r2SCAN gives YZnPO [R-3m] a ρ of 5.09 g/cm³, an energy relative to the most stable decomposition products of -38 meV atom⁻¹ and an energy of cohesion of 5.04 eV per atom.